Calculated properties

crystal & system & functional & remark & segregation energy from substitutional solution in bulk copper (negative when the solute is bound) [eV] \\
\hline
Co at the Σ27 (115)[1-10] symmetric tilt grain boundary in fcc Cu & substituting for Cu 3.1 Å from the boundary plane, one solute atom per 1.00 nm² & r2SCAN meta-GGA & this method missed its lab check & 0.07 \\